Computed values

* CaCo₂Ge₂ [I4/mmm]: LAK volume per atom 16.5 Å³/atom
* ordered Cd₀.₂₅Hg₀.₇₅Te [I4̄2m]: PBEsol+D3(BJ) volume per atom 33.6 Å³/atom
* Cr2RuIr5 [I4/mmm]: PBEsol volume per atom 13.4 Å³/atom
* Ir₂Mg₃Pd [Cmmm]: MS0 volume per atom 14.8 Å³/atom
* CSc₂ [P6₃mc]: BEEF-vdW volume per atom 17.9 Å³/atom
* TaNbMo [I4/mmm]: SevenNet-0 (machine-learned potential) volume per atom 17.5 Å³/atom
* Ir₅Ti [Cmmm]: PET-OMat-S (machine-learned potential) volume per atom 14.6 Å³/atom
* CuS₄SbTl₂ [I4̄2m]: HSE06 volume per atom 28.5 Å³/atom
* Hf₃O₈V [Immm]: SevenNet-0 (machine-learned potential) volume per atom 12.2 Å³/atom
* RuNi8 [I4/mmm]: r2SCAN volume per atom 11.0 Å³/atom
* Bi₄KRb₃Sr₄ [I4mm], (001)-plane biaxial strain: +1.2%: r2SCAN volume per atom 48.2 Å³/atom
* AsBa₄K₄P₃ [P4̄3m]: PBEsol volume per atom 36.3 Å³/atom